Calculated properties

We ran r²SCAN on TcIr3PtBe3 (space group P4mm) and found that its TDDFT reflectance at 58.4 nm is 32.1 %, its TDDFT reflectance at 30.4 nm is 1.42 %, its inverse absorption coefficient α⁻¹ at 58.4 nm from time-dependent density functional theory is 4.7 nm and its inverse absorption coefficient α⁻¹ at 30.4 nm from time-dependent density functional theory is 16.5 nm.